{"compound": "reaction Ru(CH2CHCHCH2)(PhEt)(g) + 14/5 N2H4(g) → Ru(s) + 4/5 PhEt(g) + 28/5 HCN(g) + 34/5 H2(g)", "system": "PhEt: ethylbenzene", "method": "ωB97M-V with measured sublimation enthalpies", "remark": "this method missed its lab check", "reaction enthalpy at 298 K [eV]": 3.35}
{"compound": "an isolated pair of neutral F and Y atoms", "system": "lowest electronic state found, relative to the separate atoms", "method": "scalar-relativistic r²SCAN", "remark": "not checked against measurements", "interaction energy (0.15 Å apart) [eV]": 11526.1, "interaction energy (0.2 Å apart) [eV]": 6773.9, "interaction energy (0.25 Å apart) [eV]": 4277.5, "interaction energy (0.3 Å apart) [eV]": 2805.9, "interaction energy (0.35 Å apart) [eV]": 1908.8, "interaction energy (0.4 Å apart) [eV]": 1345.7}
{"compound": "CO adsorbed on GaN(0001), with NH2 on three in four of the top Ga atoms and NH3 on the rest", "system": "coverage 0.95 per nm², intact", "method": "r²SCAN+rVV10", "remark": "the slab has an unscreened polarization field", "shortest nonbonded distance from adsorbate C to surface H [Å]": 2.73, "largest change in C-O bond length on adsorption [Å]": 0.001}
{"compound": "N2 as a molecular interstitial in a low-density model of amorphous InGaZnO4 at 5.53 g/cm³", "system": "at a site beside a void where it rests at charge 0 as an N2 molecule, with N bonded to no metal, and N bonded to no metal, Fermi level at the conduction band minimum, against N2 gas", "method": "DD-PBE0", "remark": "a learned potential made the glass; not checked against measurements; without dispersion; one site in one model", "formation energy (charge 0) [eV]": 1.30}